the gas-phase reaction CH3CH2SH + SiF(OSiH3)3 → HF + Si(OSiH3)3(SCH2CH3) (second reactant: a molecular model of a fluoride; surface modeled: silica) was studied in PW6B95-D3(BJ)//ωB97X-D3(BJ) (remark: not checked against measurements), where its activation enthalpy at 298 K (from separated reactants, singlet path) equals 149.3 kJ/mol.

Within PW6B95-D3(BJ)//ωB97X-D3(BJ), the gas-phase reaction MoO2Br2 + Si(OH)(OSiH3)3 → MoO2(OSi(OSiH3)3)Br + HBr (second reactant: a molecular model of a lone silanol; surface modeled: silica) (remark: not checked against measurements) is found to have an activation enthalpy at 298 K (from separated reactants, singlet path) of 24.2 kJ/mol.